Simulation summary

- Li3ScAs2 (P-3m1), on the lattice of Li3YAs2: vdW-DF2 (remark: doubtful: the gap is so narrow that the bands may be crossed or inverted) computed band-gap energy 0.1 eV
- Fe2Mn2Al (R-3m, #166): PET-OMat-S (machine-learned potential) compression modulus 151 GPa
- Hf2Zr2SeS4Te3 (Pm, #6): HSE06+D3(BJ) (remark: doubtful: the cell and its end members may not have kept one structure) Hf2Zr2S5Te3–Hf2Zr2Se5Te3 mixing energy (Pm endmembers as reference) -0.304 meV/atom
- EuScZn4 (Pmmm, #47): HSE06 hybrid DFT compression modulus 50 GPa